DFT results

Formula  Symmetry  Case  Theory  Remark  Result
Pd$_6$Se$_7$Cl  P2$_1$/m  middle pair  DFT (PBEsol)  -  electronic density of states near the Fermi level (within about 0.4 eV) 0.551 states/eV per atom; pair association energy (negative favors association) 0.051 eV
La$_3$ZnO$_6$  Cmc2$_1$  -  optB88-vdW  -  electronic density of states near the Fermi level (within about 0.4 eV) 0.892 states/eV per atom
CrNi$_6$Sn  P4/mmm  $\mathrm{Mn_{Cr}}$, 1 in 4  PBEsol+DMFT  -  largest lasting magnetic moment of any d shell in the paramagnetic regime 3.563 μB; maximum short-time (τ = 0) d-shell moment 3.715 μB
Al2PAs  P-6m2  S substituting for As, 1 in 9  HSE06 hybrid DFT  -  substitutional energy -1.54 eV
Sr3PbTe4  P4/mmm  neutral Sr-on-Pb antisite, 32-atom cell, from the pure elements  r2SCAN+rVV10  -  ΔE$_f$ -3.09 eV
TaNi2Al3  P4/mmm  -  PET-OMat-S (machine-learned potential)  -  stiffness matrix element C44 118.7 GPa; VRH Poisson's ratio 0.295; polycrystalline longitudinal elastic wave velocity v$_l$ 5.787 km/s; polycrystalline transverse sound velocity 3.118 km/s; Debye temperature (elastic) 434.5 K
Co$_2$PtNi  P4/mmm  $\mathrm{V_{Co}}$ (q = 0), 32-atom cell, from the pure elements  DFT (PBEsol)  -  ΔE$_f$ 1.57 eV
WMo$_2$S$_6$  Cm  $\mathrm{V_{Mo}}$ (q = 0), 36-atom cell, from the pure elements  PET-OMat-S (machine-learned potential)  doubtful: it includes the strain energy of another functional's geometry  ΔE$_f$ 6.03 eV
ErIr₂Si₂  No. 139  neutral Er vacancy (V_Er), 25-atom cell, from the pure elements  r2SCAN meta-GGA  doubtful  ΔE$_f$ 5.02 eV
(10$\bar{1}$0)-oriented Na$_6$OTe$_2$ surface  P$\bar{3}$m1  11.8 Å film  MS0  doubtful: it includes the strain energy of another functional's geometry  surface energy 0.40 J/m²
Br4ICl3  Imm2  -  PBEsol+D3(BJ)  -  conduction-band effective mass 1.37 m0
La$_4$SnAsS$_2$  P2/m  -  HSE06 hybrid DFT  -  electronic density of states near the Fermi level (within about 0.4 eV) 0.264 states/eV per atom
V4MnAl  P4/mmm  Nb substituting for V (next to 4 Al, 1 Mn and 9 V), 1 in 16  PET-OMAD-S (machine-learned potential)  doubtful: it relaxed to a cell whose proportions differ from the given one's by over 8%  substitutional energy 0.19 eV
CaY$_2$Te$_3$  P$\bar{3}$m1  $\mathrm{Se_{Te}}$ (next to 3 Ca and 3 Y), 1 in 27  r2SCAN meta-GGA  -  electronic density of states near the Fermi level (within about 0.4 eV) 0.383 states/eV per atom
LaYAgZn  P4mm  (110) surface, 5.1 Å film  r2SCAN+SOC  -  work function 2.98 eV
Ru2O5  C2/m  (001) surface, 9.7 Å film  DFT (PBEsol)  -  computed band-gap energy 0.00 eV
FePt$_3$Au$_2$  C2/m  -  r2SCAN meta-GGA  -  net spin moment 0.69 μB per atom
inverse spinel magnesium orthotitanate  Imma  $\mathrm{N_{O}}$ (next to 3 Mg and 1 Ti), 1 in 16  r2SCAN meta-GGA  doubtful: it includes the strain energy of another functional's geometry  substitutional energy 5.76 eV
ordered SrSi$_{0.5}$Ge$_{0.5}$H$_6$  R$\bar{3}$m  -  SCAN  -  conduction-band effective mass 0.32 m0
PdCuZn$_2$  P4/mmm  $\mathrm{Pt_{Pd}}$, 1 in 8  HSE06 hybrid DFT  -  electronic density of states near the Fermi level (within about 0.4 eV) 0.279 states/eV per atom
ZrTi$_2$N$_3$  P$\bar{3}$m1  $\mathrm{Mn_{Ti}}$ (site 1 of 2), 25% Mn  PBEsol+DMFT  -  largest lasting magnetic moment of any d shell in the paramagnetic regime 1.849 μB; maximum short-time (τ = 0) d-shell moment 2.435 μB
TiPtS2Se2  Pm  neutral Li interstitial, 24-atom cell, from the pure elements  rVV10  -  ΔE$_f$ -1.47 eV
ordered Sc$_{0.2}$In$_{0.6}$Ga$_{0.2}$N  Imm2  $\mathrm{Al_{In}}$ (site 1 of 3), 1 in 15  HSE06 hybrid DFT  doubtful: it includes the strain energy of another functional's geometry  substitutional energy -2.90 eV
Sc$_5$Si$_3$  P6$_3$/mcm  $\mathrm{In_{Si}}$, 1 in 12  HSE06 hybrid DFT  doubtful: it includes the strain energy of another functional's geometry  substitutional energy 1.34 eV
WC-type ruthenium monoboride  -  $\mathrm{Mo_{Ru}}$, 1 in 18  SG4  doubtful: it includes the strain energy of another functional's geometry  substitutional energy 0.72 eV
InGa4P3As2  Imm2  -  DFT-LDA  doubtful: it includes the strain energy of another functional's geometry  ΔH$_f$ -0.32 eV atom⁻¹
Ta3Nb3W2C4  P3m1  Zr substituting for Ta (site 2 of 3), 1 in 12  DFT (PBEsol)  -  substitutional energy 0.06 eV
Hf3N2  R-3c  (10-11) surface, 6.8 Å film  DFT-LDA  -  electronic density of states near the Fermi level (within about 0.2 eV) 0.610 states/eV per atom
ScAuZn  P-62m  -  vdW-DF3-opt2  doubtful: it includes the strain energy of another functional's geometry  ΔH$_f$ -0.66 eV atom⁻¹
Ti$_6$InBi  Pm$\bar{3}$  $\mathrm{Bi_{Ti}}$ (q = 0), 32-atom cell  HSEsol  -  electronic density of states near the Fermi level (within about 0.4 eV) 0.933 states/eV per atom
ScAuIn  P63/mmc  (10-10) surface, 16.5 Å film  DFT-LDA  -  electronic density of states near the Fermi level (within about 0.2 eV) 0.600 states/eV per atom
NbRuCoAg  Pmmm  $\mathrm{Fe_{Co}}$, 1 in 8  r2SCAN meta-GGA  -  electronic density of states near the Fermi level (within about 0.4 eV) 0.568 states/eV per atom; spin polarisation in the vicinity of the Fermi level -18.40 %; net μ$_{spin}$ per cell 9.426 μB; maximum local spin moment 2.672 μB